Calculated properties

Crystal	Space group	Case	Theory	Electron affinity χ [eV]
orthorhombic Nb2BaO6(100) surface	Pbam, #55	6.1 Å thick film	r²SCAN+D3(BJ)-ATM	3.13